First-principles data

Task: estimate the PBEsol result for a random distribution of N on the C sublattice of cubic titanium carbide (space group Fm3̄m) (c = 5.8/100 per lattice site, or 12% relative to C sites only).
Answer: typical distance from N to the nearest N 3.02 Å, typical distance from N to the nearest C 3.01 Å, typical distance from N to the nearest Ti 2.13 Å, typical distance from C to the nearest C 3.02 Å, typical distance from C to the nearest Ti 2.13 Å and typical distance from Ti to the nearest Ti 3.03 Å